r2SCAN+rVV10 predicts that an unsupported (-111) nanosheet comprising 6 cationic layers of m-ZrO2 (P21/c) (bare, doped with 2 Ga for Zr and 1 O vacancy per 44 Å² cell, dopants in the second cation layer) (remark: not checked against measurements) has a mean effective coordination number of Ga of 4.45, a mean bond length of Ga of 1.940 Å, a mean Bader charge of Ga of 1.96 e, a shortest distance from Ga to Ga of 3.31 Å, a shortest distance from Ga to O vacancy of 2.22 Å and a mean change in the bond vectors far from the dopants of 0.09 Å.